DFT results

With DFT (r2SCAN), we obtain for YRhTe (F-43m) (at 300 K) a median free path (heat carriers) of 26 nm, a median speed (heat carriers) of 2.3 km/s and a median lifetime (heat carriers) of 10 ps.
Calculations on FeIrBr6 (P-31c) (at 600 K) with r2SCAN+U+rVV10 yield a median free path (heat carriers) of 13 nm, a median speed (heat carriers) of 1.6 km/s and a median lifetime (heat carriers) of 7.1 ps.
Calculations on norrishite (K0.5Li0.5MnSi2O6) (at a temperature of 300 K) with r2SCAN+U yield a median free path (heat carriers) of 7.1 nm, a median speed (heat carriers) of 4.1 km/s and a median lifetime (heat carriers) of 1.5 ps.
With DFT (r2SCAN), we obtain for YAlGeO5 (Pbam) (at a temperature of 600 K) a median free path (heat carriers) of 21 nm, a median speed (heat carriers) of 4.0 km/s and a median lifetime (heat carriers) of 4.8 ps.
With r2SCAN+rVV10, we obtain for RbSmS2 (R-3m) (at a temperature of 300 K) a median free path (heat carriers) of 25 nm, a median speed (heat carriers) of 2.1 km/s and a median lifetime (heat carriers) of 12 ps.
Calculations on praseodymium zirconate pyrochlore (at a temperature of 300 K) with DFT (r2SCAN) yield a median free path (heat carriers) of 28 nm, a median speed (heat carriers) of 3.4 km/s and a median lifetime (heat carriers) of 6.4 ps.
Calculations on Sr4PbI4 (C2/m) (at a temperature of 300 K) with r2SCAN+rVV10 yield a median free path (heat carriers) of 24 nm, a median speed (heat carriers) of 1.3 km/s and a median lifetime (heat carriers) of 15 ps.
Calculations on CsLuSe2 (R-3m) (at 300 K) with r2SCAN+rVV10 yield a median free path (heat carriers) of 19 nm, a median speed (heat carriers) of 1.6 km/s and a median lifetime (heat carriers) of 12 ps.
Calculations on Bi2Se2S (R-3m) (at a temperature of 300 K) with r2SCAN+rVV10 yield a median free path (heat carriers) of 35 nm, a median speed (heat carriers) of 1.6 km/s and a median lifetime (heat carriers) of 20 ps.
With DFT (r2SCAN), we obtain for epsilon-tricobalt nitride (at a temperature of 300 K) a median free path (heat carriers) of 20 nm, a median speed (heat carriers) of 2.6 km/s and a median lifetime (heat carriers) of 8.9 ps.
With DFT (r2SCAN), we obtain for Pd4S (P-421c) (at 300 K) a median free path (heat carriers) of 4.0 nm, a median speed (heat carriers) of 1.7 km/s and a median lifetime (heat carriers) of 2.2 ps.
With r2SCAN+U, we obtain for CoAuO2 (P63/mmc) (at a temperature of 300 K) a median free path (heat carriers) of 99 nm, a median speed (heat carriers) of 3.9 km/s and a median lifetime (heat carriers) of 23 ps.
With r2SCAN+U, we obtain for CuNiFe4O8 (C2/m) (at a temperature of 600 K) a median free path (heat carriers) of 48 nm, a median speed (heat carriers) of 3.7 km/s and a median lifetime (heat carriers) of 12 ps.
With DFT (r2SCAN), we obtain for TbBi2O4Br (P4/mmm) (at a temperature of 300 K) a median free path (heat carriers) of 40 nm, a median speed (heat carriers) of 2.1 km/s and a median lifetime (heat carriers) of 19 ps.
Calculations on dicalcium stannide (Ca2Sn) (Pnma) (at a temperature of 300 K) with DFT (r2SCAN) yield a median free path (heat carriers) of 13 nm, a median speed (heat carriers) of 2.0 km/s and a median lifetime (heat carriers) of 6.0 ps.
With DFT (r2SCAN), we obtain for SrGeRuO5 (C2/c) (at a temperature of 600 K) a median free path (heat carriers) of 9.5 nm, a median speed (heat carriers) of 2.9 km/s and a median lifetime (heat carriers) of 2.7 ps.